CaGdTl2 in No. 225; r²SCAN; theoretical band gap: 0.00 eV
Si2H2S3 in P-421c; HSE06+D3; volume: 17.5 Å³ per atom